We ran HSE on Cd4ZnSSe4 (space group #160) and found that its calculated smallest direct gap is 1.598 eV.
We ran DD-r2SCANH+SOC on LaLu3N2Se2F2 (space group #8) (+1% biaxial strain in the (010) plane, other dimensions held) and found that its calculated smallest direct gap is 3.209 eV.
When CaBa4Se3S2 (space group #8) is calculated with GGA-PBEsol, the calculated smallest direct gap is 1.989 eV.
When Sn2Ge2STe3 (space group #160) is calculated with GGA-PBEsol, the calculated smallest direct gap is 0.298 eV.
We ran HSE on LiScSTe (space group #9) and found that its calculated smallest direct gap is 2.841 eV.
We ran EV93 on BaMgO2 (space group #129) and found that its calculated smallest direct gap is 3.332 eV.
When InAl2P2Sb (space group #44) (on the lattice of InAl2P2As) is calculated with GGA-PBEsol (remark: doubtful: the gap is so narrow that the bands may be crossed or inverted), the calculated smallest direct gap is 0.071 eV.
When LiInO2 (space group I41/amd) is calculated with B3PW91, the calculated smallest direct gap is 4.317 eV.
When Sn2Ge4SeTe5 (space group #156) is calculated with HISS, the calculated smallest direct gap is 1.032 eV.
We ran optB88-vdW on Al3BN2P2 (space group P-4m2) (at 12 GPa) and found that its calculated smallest direct gap is 0.590 eV.
When K2Na2TiTe4 (space group #21) (-2% biaxial strain in the (100) plane) is calculated with DFT-LDA, the calculated smallest direct gap is 1.140 eV.
When bismuth tetratitanate (Bi2Ti4O11) (space group #12) (+2% biaxial strain in the (001) plane, other dimensions held) is calculated with LDA+U, the calculated smallest direct gap is 2.728 eV.